Computed values

Crystal, Case, Method, H···C separation in the nascent bond [angstrom], Mayer bond order of the forming H-C bond
gas-phase protolysis transition state [Co(CH2CHCH2)(CO)3···CH3CH(CH3)OH]‡ leading to Co(CH3CH(CH3)O)(CO)3 + CH3CHCH2, along the triplet reaction path, ωB97X-D3(BJ), 1.45, 0.51
transition state of the gas-phase protolysis NbH3Cp2 + N2H4 → NbH3(NH2NH)Cp + CpH, on the singlet potential energy surface, ωB97X-D3(BJ), 1.31, 0.58
transition state of the gas-phase protolysis Pt(CH3)3Cp + CH3CH2OH → Pt(CH3CH2O)(CH3)2Cp + CH4, on the singlet potential energy surface, ωB97X-D3(BJ), 1.34, 0.52